Simulation summary

Q: What does DFT-PBEsol give for Hf₀.₅Zr₀.₅O₂ (Pca2₁) doped with Si at 6.25% of the cation sublattice (cell relaxed to zero stress, single Hf₁₅Zr₁₅Si₂O₆₄ SQS, all units switched together through Pbcm, oxygen penetrating the cation planes) (remark: the same calculation in r2SCAN+rVV10 missed its lab check; real films switch at far lower fields)?
A: The intrinsic coercive field from max. dE/dP along the path, forward switching is 19.1 MV/cm and the intrinsic Ec from the steepest slope of the path (backward) is 19.2 MV/cm.